{"formula": "LiPdRhI6", "sg": "Fdd2", "xc": "r2SCAN+rVV10", "crystallographic density D_x [g/cc]": 5.66, "E_compound − E_competing phases [meV/atom]": 76, "cohesive energy [eV atom⁻¹]": 2.77}
{"formula": "RaMnFe2O6", "sg": "Cm", "xc": "r2SCAN", "crystallographic density D_x [g/cc]": 5.56, "E_compound − E_competing phases [meV/atom]": 85, "cohesive energy [eV atom⁻¹]": 5.15}
{"formula": "TaI4Br", "sg": "P4/n", "xc": "r2SCAN+D4", "crystallographic density D_x [g/cc]": 5.09, "E_compound − E_competing phases [meV/atom]": 49}
{"formula": "SrHfS4", "sg": "P42/mmc", "xc": "r2SCAN+rVV10", "crystallographic density D_x [g/cc]": 5.13, "E_compound − E_competing phases [meV/atom]": 185, "cohesive energy [eV atom⁻¹]": 5.07}
{"formula": "TiTa2Ir5", "sg": "P4/mmm", "xc": "PBE", "crystallographic density D_x [g/cc]": 18.53, "E_compound − E_competing phases [meV/atom]": 74, "cohesive energy [eV atom⁻¹]": 7.91, "electronic DOS g(E_F) [per eV per atom]": 0.86}
{"formula": "Ba2VO4", "sg": "I4/mmm", "xc": "r2SCAN+U", "crystallographic density D_x [g/cc]": 6.09, "E_compound − E_competing phases [meV/atom]": 15}
{"formula": "Li2Ca5B2N6", "sg": "P2/m", "xc": "r2SCAN", "crystallographic density D_x [g/cc]": 2.62, "E_compound − E_competing phases [meV/atom]": 47, "cohesive energy [eV atom⁻¹]": 4.76}
{"formula": "Hf2Ti3Nb3Ge2", "sg": "I-4m2", "xc": "r2SCAN", "crystallographic density D_x [g/cc]": 8.64, "E_compound − E_competing phases [meV/atom]": 65, "cohesive energy [eV atom⁻¹]": 5.77, "electronic DOS g(E_F) [per eV per atom]": 0.76}
{"formula": "Li2Y4NiO8", "sg": "C2/m", "xc": "r2SCAN+rVV10", "crystallographic density D_x [g/cc]": 4.97, "E_compound − E_competing phases [meV/atom]": 156, "cohesive energy [eV atom⁻¹]": 6.25}
{"formula": "BaEr2CoO5", "sg": "Immm", "xc": "PBE", "crystallographic density D_x [g/cc]": 8.30, "E_compound − E_competing phases [meV/atom]": 73, "electronic DOS g(E_F) [per eV per atom]": 0.21}
{"formula": "S-phase MgCuAl2", "xc": "r2SCAN", "crystallographic density D_x [g/cc]": 3.63, "E_compound − E_competing phases [meV/atom]": -27, "cohesive energy [eV atom⁻¹]": 3.39, "electronic DOS g(E_F) [per eV per atom]": 0.27}
{"formula": "NbMoS2Br2", "sg": "Imm2", "xc": "r2SCAN+rVV10", "crystallographic density D_x [g/cc]": 5.30, "E_compound − E_competing phases [meV/atom]": 19, "cohesive energy [eV atom⁻¹]": 4.73}
{"formula": "RbSrBi", "sg": "P-6m2", "xc": "r2SCAN", "crystallographic density D_x [g/cc]": 4.06, "cohesive energy [eV atom⁻¹]": 2.22, "electronic DOS g(E_F) [per eV per atom]": 0.018}
{"formula": "Ru4Os2Cu3", "sg": "P-3m1", "xc": "PBE", "crystallographic density D_x [g/cc]": 13.33, "E_compound − E_competing phases [meV/atom]": 45, "cohesive energy [eV atom⁻¹]": 6.01, "electronic DOS g(E_F) [per eV per atom]": 0.68}
{"formula": "Pb3BrF5", "sg": "P2_1/m", "xc": "PBE", "crystallographic density D_x [g/cc]": 7.33, "E_compound − E_competing phases [meV/atom]": 19, "cohesive energy [eV atom⁻¹]": 3.89}
{"formula": "Hf2CCl2", "sg": "P-3m1", "xc": "HSE06+D3", "crystallographic density D_x [g/cc]": 8.53}